DFT results

At the r2SCAN level, the fcc Cu Σ11 (113)[1-10] symmetric tilt GB with Co at the boundary (occupying Cu lattice sites, 3.14 solutes per nm²) (remark: the solute's site lies off the boundary plane) shows a d_min(Co-Cu) of 2.49 Å, a Bader charge on the cobalt solute of 0.18 e, a dilation normal to the GB plane relative to the clean GB of 0.01 Å and a μ(Co solute) of 1.84 μB.